Simulation summary

Al (aluminium) (Fm3̄m), interstitial hydrogen paired with off-centre substitutional sulfur on the aluminum site, 108-site supercell, 2.65 Å apart, sharing 2 host neighbours, H beside 4 Al, S beside 3 Al
functional: r²SCAN
off-center displacement of S: 0.71 Å